DFT results

U2Zr in P6/mmm by rMS-RPBEl => density of states within about 0.2 eV of the Fermi energy 1.943 states/eV per atom, mean Fermi velocity ⟨vF⟩ 2.094 10⁵ m/s
LuCo2Ni in P4/mmm by r²SCAN (remark: doubtful: it relaxed to a cell whose proportions differ from the given one's by over 8%) => density of states within about 0.2 eV of the Fermi energy 0.387 states/eV per atom, mean Fermi velocity ⟨vF⟩ 4.032 10⁵ m/s, spin polarisation in the vicinity of the Fermi level -74.72 %, maximum local spin moment 1.612 μ_B
HfTi3MoC5 in R3m by OFR2 => density of states within about 0.2 eV of the Fermi energy 0.258 states/eV per atom
Mo2Mn in I4/mmm, with the lattice vectors of Nb2Mn by OFR2 => density of states within about 0.2 eV of the Fermi energy 1.167 states/eV per atom, mean Fermi velocity ⟨vF⟩ 2.950 10⁵ m/s, spin polarisation in the vicinity of the Fermi level 54.73 %, maximum local spin moment 2.557 μ_B